Task: estimate the DFT-LDA result for rock-salt HgTe [Fm-3m].
Answer: energy of formation -0.20 eV/atom
Experiment gives HgTe (F-43m) a formation enthalpy of -33.9 kJ/mol (298 K).